DFT results

According to transition-state theory on r2SCAN+rVV10, the reaction Si-O + CH3OH → Si-OCH3 + H-O of one molecule with one Si-O bond in a-La$_{2}$Si$_{2}$O$_{7}$ (at one 1.63 Å bond picked for a low transition state and for a low product, with the attacked Si bonded to 4 O, and the leaving O to 1 Si and 2 La at angles of 100° and 130° to the bond) (remark: not checked against measurements; a learned potential made the glass; other bonds change too; the search is unsure in glasses with a metal; the highest of 2 saddles; includes a lasting rearrangement of the glass; no tunnelling or back reaction) has a log₁₀ of the pseudo-first-order rate constant per bond in s⁻¹, in equilibrium with gas at 1 bar and 400 °C of 3.7 and a log₁₀ of the pseudo-first-order rate constant per bond in s⁻¹, in equilibrium with gas at 1 bar and 900 °C of 3.7.
According to transition-state theory on r2SCAN+rVV10, the reaction Ge-Se + NH3 → Ge-NH2 + H-Se of one molecule with one Ge-Se bond in a-GeSe (representative scissile bond of 2.4 Å, attacked Ge center 4-fold coordinated by Se, departing Se 2-fold by Ge with a bond angle of 98°) (remark: not checked against measurements; a learned potential made the glass; other bonds change too; may be several orders of magnitude too high; a higher saddle may lie on the way; no tunnelling or back reaction) has a log₁₀ of the pseudo-first-order rate constant per bond in s⁻¹, in equilibrium with gas at 1 bar and 25 °C of -21.4.
At the transition-state theory on r2SCAN+rVV10 level, the reaction Si-Si + H2S → Si-SH + H-Si of one molecule with one Si-Si bond in a-Si:H (10% H, H$_{12}$Si$_{108}$ cell) (representative site, Si–Si bond 2.29 Å, attacked Si bound to 1 H and 3 Si, leaving Si bound to 4 Si at 103°, 113° and 123° to the bond) (remark: not checked against measurements; a learned potential made the glass; some cells of the glass have a lower form; the attacked bond doesn't fully break; no tunnelling or back reaction) shows a log₁₀ of the pseudo-first-order rate constant per bond in s⁻¹, in equilibrium with gas at 1 bar and 400 °C of -7.7 and a log₁₀ of the pseudo-first-order rate constant per bond in s⁻¹, in equilibrium with gas at 1 bar and 900 °C of -1.9.
According to transition-state theory on r2SCAN+rVV10, the reaction Nb-O + CH3OH → Nb-OCH3 + H-O of one molecule with one Nb-O bond in a-Nb$_{2}$O$_{5}$ (representative scissile bond of 1.83 Å, attacked Nb center 5-fold coordinated by O, departing O 2-fold by Nb with a bond angle of 136°) (remark: not checked against measurements; a learned potential made the glass; other bonds change too; may be several orders of magnitude too high; the search is unsure in glasses with a metal; the attacked bond doesn't fully break; includes a lasting rearrangement of the glass; the search may have missed a lower form; no tunnelling or back reaction) has a log₁₀ of the pseudo-first-order rate constant per bond in s⁻¹, in equilibrium with gas at 1 bar and 25 °C of -5.2.
At the transition-state theory on r2SCAN+rVV10 level, the reaction Al-O + NH3 → Al-NH2 + H-O of one molecule with one Al-O bond in a-LaAlO$_{3}$ (at one 1.78 Å bond of the attacked AlO4 unit, selected for low transition-state energy, the leaving O bound to 2 Al and 2 La at 99°, 109° and 136° from the bond) (remark: not checked against measurements; a learned potential made the glass; other bonds change too; may be several orders of magnitude too high; the search is unsure in glasses with a metal; includes a lasting rearrangement of the glass; no tunnelling or back reaction) shows a log₁₀ of the pseudo-first-order rate constant per bond in s⁻¹, in equilibrium with gas at 1 bar and 25 °C of -2.8.
According to transition-state theory on r2SCAN+rVV10, the reaction Hf-O + H2S → Hf-SH + H-O of one molecule with one Hf-O bond in a-HfSiO$_{4}$ (single typical site: bond length 2.02 Å, Hf under attack with 6 O neighbors, departing O with 3 Hf neighbors and angles to the bond of 113° and 147°) (remark: not checked against measurements; a learned potential made the glass; other bonds change too; may be several orders of magnitude too high; the search is unsure in glasses with a metal; the attacked bond doesn't fully break; includes a lasting rearrangement of the glass; no tunnelling or back reaction) has a log₁₀ of the pseudo-first-order rate constant per bond in s⁻¹, in equilibrium with gas at 1 bar and 25 °C of -20.4.
According to transition-state theory on r2SCAN+rVV10, the reaction Ti-O + CH3OH → Ti-OCH3 + H-O of one molecule with one Ti-O bond in a-TiO$_{2}$ (scissile bond of 1.93 Å chosen to give a low-energy product, attacked Ti center 5-fold coordinated by O, departing O 2-fold by Ti with a bond angle of 155°) (remark: not checked against measurements; a learned potential made the glass; other bonds change too; may be several orders of magnitude too high; the search is unsure in glasses with a metal; the attacked bond doesn't fully break; includes a lasting rearrangement of the glass; no tunnelling or back reaction) has a log₁₀ of the pseudo-first-order rate constant per bond in s⁻¹, in equilibrium with gas at 1 bar and 25 °C of -13.4.
According to transition-state theory on r2SCAN+rVV10, the reaction Al-O + NH3 → Al-NH2 + H-O of one molecule with one Al-O bond in a-Al$_{3}$O$_{3}$N (for one typical Al–O bond of length 1.77 Å, Al bound to 3 O and 1 N, departing O bound to 3 Al, Al–O–Al angles of 112° and 114° to this bond) (remark: not checked against measurements; a learned potential made the glass; other bonds change too; may be several orders of magnitude too high; the search is unsure in glasses with a metal; the attacked bond doesn't fully break; a higher saddle may lie on the way; no tunnelling or back reaction) has a log₁₀ of the pseudo-first-order rate constant per bond in s⁻¹, in equilibrium with gas at 1 bar and 25 °C of -51.3.
According to transition-state theory on r2SCAN+rVV10, the reaction Y-O + NH3 → Y-NH2 + H-O of one molecule with one Y-O bond in amorphous Y2O3 (at one 2.44 Å bond picked as typical, with the attacked Y bonded to 6 O, and the leaving O to 4 Y at angles of 100°, 106° and 142° to the bond) (remark: not checked against measurements; a learned potential made the glass; other bonds change too; may be several orders of magnitude too high; the search is unsure in glasses with a metal; the attacked bond doesn't fully break; counted from a lower form of the glass; no tunnelling or back reaction) has a log₁₀ of the pseudo-first-order rate constant per bond in s⁻¹, in equilibrium with gas at 1 bar and 25 °C of -19.5.
According to transition-state theory on r2SCAN+rVV10, the reaction Ge-O + NH3 → Ge-NH2 + H-O of one molecule with one Ge-O bond in a-GeO$_{2}$ (at one typical 1.76 Å bond, attacked Ge bonded to O at 1.76, 1.76, 1.76 and 1.77 Å, leaving O bonded to 2 Ge at 126° to the bond) (remark: not checked against measurements; a learned potential made the glass; other bonds change too; may be several orders of magnitude too high; the highest of 2 saddles; includes a lasting rearrangement of the glass; a higher saddle may lie on the way; no tunnelling or back reaction) has a log₁₀ of the pseudo-first-order rate constant per bond in s⁻¹, in equilibrium with gas at 1 bar and 25 °C of -17.9.